DFT results

Ir3WO8 (Immm) / MACE-MPA-0 (machine-learned potential) / shear modulus (Hill average): 80.38 GPa / Young's modulus (Hill average): 218.4 GPa / Poisson's ratio (Hill average): 0.359 / longitudinal speed of sound in a polycrystal: 5.815 km/s / transverse speed of sound in a polycrystal: 2.730 km/s / elastic Debye temperature: 406.5 K
Hg2Sr3P4 (No. 12) / GGA-PBEsol / shear modulus (Hill average): 31.29 GPa / Young's modulus (Hill average): 78.96 GPa / Poisson's ratio (Hill average): 0.262 / longitudinal speed of sound in a polycrystal: 4.000 km/s / transverse speed of sound in a polycrystal: 2.272 km/s / elastic Debye temperature: 260.8 K
SnMnLi2Se4 (No. 82) / PET-OMat-S (machine-learned potential) / shear modulus (Hill average): 12.04 GPa / Young's modulus (Hill average): 31.91 GPa / Poisson's ratio (Hill average): 0.325 / longitudinal speed of sound in a polycrystal: 3.404 km/s / transverse speed of sound in a polycrystal: 1.733 km/s / elastic Debye temperature: 195.0 K
ZnBaC2O6 (No. 166) / MACE-MPA-0 (machine-learned potential) / shear modulus (Hill average): 25.09 GPa / Young's modulus (Hill average): 67.65 GPa / elastic constant C11: 161.3 GPa / elastic constant C12: 77.13 GPa / elastic constant C13: 39.96 GPa / elastic constant C33: 83.83 GPa
HfKRbCl6 (No. 82) / r²SCAN / shear modulus (Hill average): 5.19 GPa / Young's modulus (Hill average): 13.73 GPa / elastic constant C11: 23.62 GPa / elastic constant C12: 6.08 GPa / elastic constant C13: 9.54 GPa
Sn5Ge6C (P3m1) / PET-OMAD-S (machine-learned potential) / shear modulus (Hill average): 18.70 GPa / Young's modulus (Hill average): 50.23 GPa / elastic constant C11: 71.78 GPa / elastic constant C12: 42.47 GPa / elastic constant C13: 37.15 GPa / elastic constant C33: 107.0 GPa
Tl2BaSe2O8 (No. 166) / GGA-PBEsol / shear modulus (Hill average): 7.89 GPa / Young's modulus (Hill average): 22.11 GPa / elastic constant C11: 46.70 GPa / elastic constant C12: 39.25 GPa / elastic constant C13: 26.65 GPa
GaCuMg2Se4 (No. 82) / MACE-MPA-0+D3(BJ) (machine-learned potential) / shear modulus (Hill average): 19.66 GPa / Young's modulus (Hill average): 52.93 GPa / elastic constant C11: 72.26 GPa / elastic constant C12: 49.60 GPa / elastic constant C13: 49.81 GPa / elastic constant C33: 72.63 GPa
BiZrCa2O6 (No. 14) / SevenNet-l3i5 (machine-learned potential) / shear modulus (Hill average): 58.76 GPa / Young's modulus (Hill average): 153.2 GPa / Poisson's ratio (Hill average): 0.303 / longitudinal speed of sound in a polycrystal: 6.086 km/s / transverse speed of sound in a polycrystal: 3.233 km/s / elastic Debye temperature: 445.5 K
SrNa2S2 (I4/mmm), on the lattice of SrAg2S2 / GGA-PBEsol / shear modulus (Hill average): 14.28 GPa / Young's modulus (Hill average): 39.67 GPa / elastic constant C11: 106.1 GPa / elastic constant C12: 26.82 GPa / elastic constant C13: 37.45 GPa
Na2HfF6 (sodium hexafluorohafnate(IV)) (No. 162) / PET-MAD-S 1.6 (machine-learned potential) / shear modulus (Hill average): 25.15 GPa / Young's modulus (Hill average): 64.41 GPa / elastic constant C11: 70.53 GPa / elastic constant C12: 29.67 GPa / elastic constant C13: 41.29 GPa / elastic constant C33: 78.72 GPa
ZnHgS2 (P21/m) / LDA / shear modulus (Hill average): 10.81 GPa / Young's modulus (Hill average): 27.14 GPa / Poisson's ratio (Hill average): 0.255
Pb7S2Se2Te3 (No. 166) / MACE-MPA-0 (machine-learned potential) / shear modulus (Hill average): 21.61 GPa / Young's modulus (Hill average): 55.38 GPa / elastic constant C11: 69.08 GPa / elastic constant C12: 24.49 GPa / elastic constant C13: 32.87 GPa / elastic constant C33: 60.79 GPa
Cu7LuO12 (No. 204) / MACE-MPA-0 (machine-learned potential) / shear modulus (Hill average): 59.00 GPa / Young's modulus (Hill average): 159.5 GPa / elastic constant C11: 244.2 GPa / elastic constant C12: 147.5 GPa / elastic constant C44: 67.43 GPa / Poisson's ratio (Hill average): 0.352
Co4VHf3 (No. 123) / LDA (remark: doubtful) / shear modulus (Hill average): 38.72 GPa / Young's modulus (Hill average): 109.2 GPa / elastic constant C11: 238.4 GPa / elastic constant C12: 185.2 GPa / elastic constant C13: 181.0 GPa / elastic constant C33: 263.4 GPa
ordered Cs0.5Rb0.5Li2As (No. 25) / MACE-MPA-0 (machine-learned potential) / shear modulus (Hill average): 11.53 GPa / Young's modulus (Hill average): 28.57 GPa / Poisson's ratio (Hill average): 0.239 / longitudinal speed of sound in a polycrystal: 3.334 km/s / transverse speed of sound in a polycrystal: 1.952 km/s / elastic Debye temperature: 214.3 K
CrCoY2O6 (No. 148), in the La2CoCrO6 lattice / GGA-PBEsol / shear modulus (Hill average): 66.30 GPa / Young's modulus (Hill average): 166.2 GPa / elastic constant C11: 271.8 GPa / elastic constant C12: 113.4 GPa / elastic constant C13: 51.33 GPa / elastic constant C33: 130.4 GPa
SnMg3SrN4 (No. 8) / PET-OMat-S (machine-learned potential) / shear modulus (Hill average): 45.53 GPa / Young's modulus (Hill average): 117.6 GPa / Poisson's ratio (Hill average): 0.292 / longitudinal speed of sound in a polycrystal: 6.030 km/s / transverse speed of sound in a polycrystal: 3.270 km/s / elastic Debye temperature: 445.2 K
OsCrTa2 (No. 123) / PET-OMat-S (machine-learned potential) / shear modulus (Hill average): 109.8 GPa / Young's modulus (Hill average): 287.1 GPa / elastic constant C11: 411.6 GPa / elastic constant C12: 163.8 GPa / elastic constant C13: 163.7 GPa / elastic constant C33: 428.6 GPa
Al3In3P4As2 (No. 156) / GFN1-xTB (tight binding) / shear modulus (Hill average): 23.04 GPa / Young's modulus (Hill average): 61.87 GPa / elastic constant C11: 97.69 GPa / elastic constant C12: 53.98 GPa / elastic constant C13: 43.79 GPa / elastic constant C33: 111.4 GPa
LiO2Br (No. 138), in the LiO2Cl lattice / SevenNet-l3i5+D3(BJ) (machine-learned potential) / shear modulus (Hill average): 11.89 GPa / Young's modulus (Hill average): 32.82 GPa / elastic constant C11: 55.85 GPa / elastic constant C12: 44.75 GPa / elastic constant C13: 40.18 GPa / elastic constant C33: 50.26 GPa
B2AsSb (No. 160) / PET-MAD-S 1.6 (machine-learned potential) / shear modulus (Hill average): 96.16 GPa / Young's modulus (Hill average): 226.7 GPa / elastic constant C11: 252.7 GPa / elastic constant C12: 56.85 GPa / elastic constant C13: 38.43 GPa / elastic constant C33: 285.7 GPa
Nb2TaBa4LiO12 (No. 139) / MACE-MPA-0 (machine-learned potential) / shear modulus (Hill average): 70.77 GPa / Young's modulus (Hill average): 176.2 GPa / elastic constant C11: 201.9 GPa / elastic constant C12: 74.66 GPa / elastic constant C13: 72.92 GPa / elastic constant C33: 192.1 GPa
HgAsSb (No. 156) / LDA / shear modulus (Hill average): 25.31 GPa / Young's modulus (Hill average): 67.42 GPa / elastic constant C11: 106.5 GPa / elastic constant C12: 38.41 GPa / elastic constant C13: 56.20 GPa / elastic constant C33: 87.77 GPa
V3GeSi5 (I4mm) / SevenNet-l3i5 (machine-learned potential) / shear modulus (Hill average): 64.77 GPa / Young's modulus (Hill average): 174.2 GPa / elastic constant C11: 210.3 GPa / elastic constant C12: 175.4 GPa / elastic constant C13: 146.5 GPa / elastic constant C33: 348.5 GPa
SnK2I6 (No. 225) / PET-MAD-S 1.6 (machine-learned potential) / shear modulus (Hill average): 4.82 GPa / Young's modulus (Hill average): 12.73 GPa / elastic constant C11: 15.09 GPa / elastic constant C12: 10.18 GPa / elastic constant C44: 7.55 GPa / Poisson's ratio (Hill average): 0.320
Pb4GeS2Se3 (No. 166) / r²SCAN / shear modulus (Hill average): 33.07 GPa / Young's modulus (Hill average): 82.82 GPa / elastic constant C11: 96.29 GPa / elastic constant C12: 27.44 GPa / elastic constant C13: 42.04 GPa
Hg2Ba (No. 74) / PET-OMat-S (machine-learned potential) / shear modulus (Hill average): 5.48 GPa / Young's modulus (Hill average): 15.02 GPa / Poisson's ratio (Hill average): 0.370 / longitudinal speed of sound in a polycrystal: 1.726 km/s / transverse speed of sound in a polycrystal: 0.783 km/s / elastic Debye temperature: 81.64 K
WSrF6 (No. 12) / PET-MAD-S 1.6 (machine-learned potential) (remark: doubtful: it relaxed to a cell whose proportions differ from the given one's by over 8%) / shear modulus (Hill average): 23.69 GPa / Young's modulus (Hill average): 62.42 GPa / energy relative to the P312 structure: -21.28 meV/atom / Poisson's ratio (Hill average): 0.318 / longitudinal speed of sound in a polycrystal: 3.952 km/s / transverse speed of sound in a polycrystal: 2.043 km/s
Sn2Si4C5Ge (Pmm2) / PET-OMat-S (machine-learned potential) / shear modulus (Hill average): 79.64 GPa / Young's modulus (Hill average): 200.3 GPa / Poisson's ratio (Hill average): 0.257 / Vickers hardness (empirical estimate): 12.03 GPa / longitudinal speed of sound in a polycrystal: 7.067 km/s / transverse speed of sound in a polycrystal: 4.040 km/s
Au3MoTe4 (No. 215) / MACE-MPA-0 (machine-learned potential) / shear modulus (Hill average): 7.72 GPa / Young's modulus (Hill average): 20.60 GPa / elastic constant C11: 28.04 GPa / elastic constant C12: 16.87 GPa / elastic constant C44: 9.60 GPa / Poisson's ratio (Hill average): 0.333
ZrCaN2 (No. 129) / r²SCAN / shear modulus (Hill average): 28.79 GPa / Young's modulus (Hill average): 80.06 GPa / Poisson's ratio (Hill average): 0.390